First-principles data

[r2SCAN+rVV10] Hf1 S6 Zr1 [Pm, #6]: E_above_hull = 0.0 meV/atom, energy of cohesion = 5.31 eV atom⁻¹, ρ = 4.64 g/cc, DFT+SOC formation energy = -1.414 eV atom⁻¹
[HSE06] fergusonite LuNbO₄ [C2/c, #15], O 1s: binding energy relative to the valence band maximum = 526.48 eV
[PBEsol with spin–orbit coupling] Cu1 Mg3 Pt2 Y3 [P6̄2m, #189]: resistivity temperature coefficient α at 300 K = 0.35 % per K, resistivity ρ at T = 77 K = 8.2 uOhm cm, ρ_wire (8 nm, 300 K, best of three axes) = 29 uOhm cm, current-weighted average electron MFP ⟨ℓ⟩ at 300 K = 4.6 nm, τ_Drude (300 K) = 9.7 fs, electronic part of the thermal conductivity at 300 K derived from the electrical resistivity via the W–F law = 17 W m-1 K-1
[r2SCAN+rVV10 and r2SCAN] Ag2 Ba1 S2 Se2 Si1 [C2, #5]: maximum longitudinal piezoelectric modulus e = 0.21 C/m², longitudinal piezoelectric d constant maximised over direction = 4.7 pC/N, maximum shear piezoelectric charge constant = 12.0 pC/N, absolute value of the hydrostatic piezoelectric charge coefficient = 2.1 pC/N, piezoelectric voltage constant g_33 maximized over crystal orientation = 44.8 mV m/N, largest electromechanical coupling k_t² = 0.5 %
[r2SCAN] In2 Ir1 O6 [Pnnm, #58], temp. 300 K: frequency at 50% cumulative lattice thermal conductivity for 100 nm grains = 65 cm^-1, frequency at 90% cumulative lattice thermal conductivity for 100 nm grains = 170 cm^-1
[r2SCAN with spin–orbit coupling] Li6 Na1 O8 Rb1 Si2 [C2/m, #12], holes (remark: The holes are so heavy that they may hop rather than move in bands, which the calculation assumes): thermopower S with 1e+18 carriers/cm³ at 300 K = 730 μV/K, thermopower S with 1e+19 carriers/cm³ at 300 K = 531 μV/K, thermopower S with 1e+20 carriers/cm³ at 300 K = 333 μV/K, thermopower S with 1e+21 carriers/cm³ at 300 K = 135 μV/K
[HSE06 with spin–orbit coupling] Cd1 Cu2 S2 Se2 Si1 [C2, #5], holes: thermopower S with 1e+18 carriers/cm³ at 600 K = 655 μV/K, thermopower S with 1e+19 carriers/cm³ at 600 K = 458 μV/K, thermopower S with 1e+20 carriers/cm³ at 600 K = 276 μV/K, thermopower S with 1e+21 carriers/cm³ at 600 K = 144 μV/K
[r2SCAN] Ba3SrRe2O9 [P63/m] (remark: without LO-TO splitting): ω_max(Γ) = 803 cm^-1